Calculated properties

Q: What does rev-vdW-DF2 give for a WSe2 multilayer with 3 layers ordered AbA, CaC, AbA from bottom to top (planes listed from the bottom, A/B/C for anions, doped via symmetric top and back gates, Fermi-Dirac smearing of 300 K, coordinates frozen, lower vacuum potential subtracted from upper, both extrapolated to halfway between the outermost atoms) (remark: the same calculation in r2SCAN+rVV10 missed its lab check)?
A: The step in electrostatic potential with 3×10¹³ excess electrons per cm² is 0.0 mV.

Q: What does LDA give for a 3-layer stack of InSe in AbbA BccB AbbA stacking (planes listed from the bottom, A/B/C for anions, doped via symmetric top and back gates, Fermi-Dirac smearing of 300 K, coordinates frozen, lower vacuum potential subtracted from upper, both extrapolated to halfway between the outermost atoms) (remark: the same calculation in r2SCAN+rVV10 missed its lab check)?
A: The step in electrostatic potential with 3×10¹³ excess electrons per cm² is 0.1 mV.

Q: What does rev-vdW-DF2 give for multilayer WS2 (N = 4 layers) in AbA/BcB/CaC/AbA registry (planes listed from the bottom, A/B/C for anions, doped via symmetric top and back gates, Fermi-Dirac smearing of 300 K, coordinates frozen, lower vacuum potential subtracted from upper, both extrapolated to halfway between the outermost atoms) (remark: the same calculation in r2SCAN+rVV10 missed its lab check)?
A: The step in electrostatic potential with 3×10¹³ excess electrons per cm² is -28.3 mV.

Q: What does rev-vdW-DF2 with spin-orbit coupling give for 2L H-MoTe2 (parallel, AbA BcB) (planes listed from the bottom, A/B/C for anions, doped via symmetric top and back gates, Fermi-Dirac smearing of 300 K, coordinates frozen, lower vacuum potential subtracted from upper, both extrapolated to halfway between the outermost atoms) (remark: the same calculation in r2SCAN+rVV10 missed its lab check)?
A: The step in electrostatic potential with 3×10¹³ excess electrons per cm² is -28.9 mV.